{"formula": "InGaZnO4 quenched into the amorphous state at 270 K ps⁻¹", "case": "In atom (bonded to 5 O; 3.36 Å from the defect) at an O vacancy holding one H (charge -1; as H on metal; the missing O was bonded to 2 In and 2 Zn; nearest metals Zn at 1.8 Å, In at 2.1 Å, Zn at 2.1 Å, In at 2.4 Å and Ga at 3.3 Å)", "xc": "HSE06 on r²SCAN geometries", "remark": "such values missed their lab check, which had only other elements; a learned potential made the glass; it may ionize in a larger cell; metals trap two of the electrons, and in HSE06 such forms are almost never as stable as charge +1", "¹¹⁵In quadrupolar coupling constant C_Q [MHz]": 279}
{"formula": "CCHCCHCC adsorbate on Ru(10-15)", "xc": "r²SCAN+rVV10//rev-vdW-DF2", "remark": "the same calculation in rev-vdW-DF2 missed its lab check", "formation energy ΔE_f with respect to gaseous CH4 and H2 [eV]": 6.68}
{"formula": "(10-10) face of AlN whose topmost Al atoms each carry one NH2 and whose topmost N atoms each carry one H", "case": "band of the free N-H stretch of hydrogen-bonded NH2 bonded to Al (one mode per cell) at the reacting site after the step N-H* + HfCl4 → N-HfCl3* + HCl, supercell cross-section 0.9 nm²", "xc": "HSE06-D3(BJ)", "remark": "not checked against measurements; the product may have lower forms", "integrated IR absorption intensity per cell, polarised along the surface normal [km/mol]": 0.4}
{"formula": "Cl transfer from Al(CH3CH(CH2)CH3)3Cl* to the Al/Co-terminated CoAl(110) surface to give Al(CH3CH(CH2)CH3)3* and Cl*", "xc": "rev-vdW-DF2", "remark": "the program warned about an electronic state; the barrier may be too low, as DFT didn't follow the whole path", "Al-Cl separation at the saddle point for the dissociating bond [Å]": 2.85, "magnitude of the TS imaginary frequency with the slab atoms held fixed [cm-1]": 34, "net charge on the adsorbate at the saddle point (Bader partitioning) [e]": -0.69, "zero-point energy correction to the forward activation energy [eV]": 0.01}
{"formula": "gas-phase reaction SbH2(NiPr2) → SbH3 + iPrN=CMe2", "xc": "transition-state theory on ωB97M(2)//PBE0-D3(BJ)", "remark": "not checked against measurements", "log10(k∞/s⁻¹) at 200 °C": -16.2, "log10(k∞/s⁻¹) at 300 °C": -11.0, "log10(k∞/s⁻¹) at 400 °C": -7.4}
{"formula": "the aqueous cleavage of the Ge-Ge bond of GeH2(OH)-GeH3 (a cluster model of germanium) by OH⁻", "case": "3 further explicit waters, etchant at 1 mol/L, associative path", "xc": "ωB97M-V/C-PCM//B3LYP-D4", "remark": "this method missed its lab check; ωB97M-V's barriers for Ge and SiGe are far above those from measured etch rates", "maximum Gibbs energy rise from the reactants or any minimum to a later transition state at 25 °C [kJ/mol]": 63.5, "log10 of the Eyring rate constant per bond (s⁻¹) at 25 °C and 1 M etchant": 1.7}
{"formula": "amorphous HfO2 with 6.7 OH/nm²", "case": "reaction O-H* + Ru(tmm)(CO)3 → O-Ru(CO)3(tmm·H)* (Ru(tmm)(CO)3 = tricarbonyl(trimethylenemethane)ruthenium) at a full inhibitor layer of (dimethylamino)trimethylsilane (bound by SiMe3(NMe2) + H* → SiC3H9* + C2H7N; 2.5 per nm²), simulation cell cross-section 1.19 nm²", "xc": "HSE06-D3(BJ)//r²SCAN+rVV10", "remark": "not checked against measurements; one patch of a glass that a learned potential made", "final-state energy with products adsorbed, relative to reactants at infinite separation [eV]": 0.53}
{"formula": "near-interface C dangling bond with three Si back-bonds at SiO2 on both polar faces of 4H-SiC, in model 2", "case": "1.0 Å into the 4H-SiC from interface 2, the C face, (000-1), of 4H-SiC against SiO2, Fermi level at the VBM of 4H-SiC, against H2 molecules", "xc": "HSE", "remark": "one site in one model; not checked against measurements", "formation energy of the charge state +1 defect from the hydrogen-passivated site [eV]": 2.37, "formation energy of the charge state 0 defect from the hydrogen-passivated site [eV]": 2.10, "formation energy of the charge state -1 defect from the hydrogen-passivated site [eV]": 3.69}